According to r²SCAN+D3(BJ), a neutral S vacancy defect (site 1 of 2) in Hf3S5Te (space group No. 157) (27-atom cell, chemical potentials of the pure elements) has a defect formation energy of 4.53 eV.
At the vdW-DF-cx level, a neutral W-on-Hf antisite in Hf2WIrO8 (space group Cmmm) (24-atom cell, from the pure elements) (remark: doubtful: it includes the strain energy of another functional's geometry) shows a defect formation energy of 5.34 eV.
At the GGA-PBEsol level, neutral Ge on the Al site in La3RhAl3Ge2 (space group No. 157) (27-atom cell, chemical potentials of the pure elements) shows a defect formation energy of 0.12 eV.
At the PET-MAD-S 1.6 (machine-learned potential) level, neutral Mg on the Al site (4-fold site) in BaMgAl2Si (space group No. 44) (25-atom cell, chemical potentials of the pure elements) shows a defect formation energy of -0.04 eV.
At the OFR2 level, a neutral O interstitial in BaSrCoWO6 (space group F-43m) (40-atom cell, from the pure elements) (remark: not the ground state; doubtful: it includes the strain energy of another functional's geometry) shows a defect formation energy of 0.62 eV.
At the HSE level, a neutral Se vacancy defect (site 1 of 6) in W3ReS2Se6 (space group No. 6) (24-atom cell, chemical potentials of the pure elements) (remark: doubtful: it includes the strain energy of another functional's geometry) shows a defect formation energy of 2.90 eV.
According to r²SCAN+rVV10, a neutral O interstitial defect in Fe6PdNi5 (space group No. 65) (36-atom cell, chemical potentials of the pure elements) (remark: doubtful: it includes the strain energy of another functional's geometry) has a defect formation energy of 0.74 eV.
According to rev-vdW-DF2, a neutral S vacancy defect in W3MoS2Te6 (space group No. 25) (24-atom cell, chemical potentials of the pure elements) (remark: doubtful: it includes the strain energy of another functional's geometry) has a defect formation energy of 3.73 eV.
At the PET-OMat-S (machine-learned potential) level, a neutral N self-interstitial in KH2N (space group No. 18) (32-atom cell, chemical potentials of the pure elements) (remark: doubtful: it relaxed to a cell whose proportions differ from the given one's by over 8%) shows a defect formation energy of 1.50 eV.
At the MACE-MPA-0 (machine-learned potential) level, a neutral Ag-on-Zn antisite (site 1 of 2) in Pt12AgZn3 (space group P4/mmm) (32-atom cell, from the pure elements) shows a defect formation energy of 1.51 eV.
According to AM05, a neutral Nb vacancy defect in YNbAsO (space group No. 129) (32-atom cell, chemical potentials of the pure elements) (remark: doubtful: it includes the strain energy of another functional's geometry) has a defect formation energy of 1.74 eV.
At the HSE level, a neutral Co vacancy in Ru2CoNiAl4 (space group P4/mmm) (32-atom cell, from the pure elements) (remark: doubtful: it includes the strain energy of another functional's geometry) shows a defect formation energy of 2.04 eV.
According to GGA-PBEsol, a neutral O interstitial in In2Ga5As6Sb (space group R3m) (42-atom cell, from the pure elements) (remark: doubtful: it relaxed to a cell whose proportions differ from the given one's by over 8%) has a defect formation energy of -0.97 eV.
According to GGA-PBEsol, neutral S on the Rh site in AgRhSnS4 (space group No. 74) (28-atom cell, chemical potentials of the pure elements) has a defect formation energy of 3.50 eV.
According to GGA-PBEsol, a neutral Te self-interstitial in Cd4Hg2Se3Te3 (space group No. 156) (36-atom cell, chemical potentials of the pure elements) has a defect formation energy of 1.64 eV.
At the MACE-MPA-0 (machine-learned potential) level, neutral Si on the Ge site in Sn2GeSi (space group No. 40) (32-atom cell, chemical potentials of the pure elements) shows a defect formation energy of 0.16 eV.